Calculated properties

HSE06 predicts that the (101) surface of Hf5RhSb2 in I4/mcm (7.3 Å film) has a calculated band gap E_g of 0.00 eV.
r²SCAN gives the (110) surface of RhPtPd2Ga2 in Pmc21 (7.2 Å film) an E_vac − E_F of 4.73 eV.
r²SCAN predicts that a (100) thin film of Mn2ZrGe2 (around 8 Å in thickness, indices relative to the ordered structure's axes, outermost Mn exchanged for Ni) has a net magnetization of 0.66 Bohr magnetons per atom.
PBEsol predicts that the (100) surface of Ti6RuFe in I4/mmm (8.5 Å film) has an E_vac − E_F of 4.18 eV.
r²SCAN gives a neutral Zr-on-Al antisite in Zr6RhAl2 in P-62m (27-atom cell, from the pure elements) an energy of formation of 1.36 eV.
r²SCAN predicts that In2GeTe in #122 has a lattice parameter along the a axis of 6.402 Å and a cell parameter along the c axis of 12.79 Å.
AM05 predicts that Ba2ZnPAs in #11 has a calculated band gap E_g of 0.31 eV.
bond-order (force field) gives Cd4Se3Te in #160 a V/N of 29.0 Å^3/atom.
PBEsol gives SrRh2Sn2 in #67 a mean density of states in a window of roughly ±0.4 eV centred on E_F of 0.579 states/eV per atom.
PET-OMat-S (machine-learned potential) predicts that neutral interstitial Co in HfCoAl2 in #123 (32-atom cell, chemical potentials of the pure elements) has an energy of formation of 2.33 eV.
PBEsol gives the (110) surface of Cs2GeBr6 in Fm-3m (7.5 Å film) an E_vac − E_VBM of 6.39 eV.
r2SCAN+rVV10 gives Hf incorporated on the Cr sublattice in C11b Cr2Al in #139 (on 1 of 18 sublattice sites) a mean density of states in a window of roughly ±0.4 eV centred on E_F of 0.719 states/eV per atom.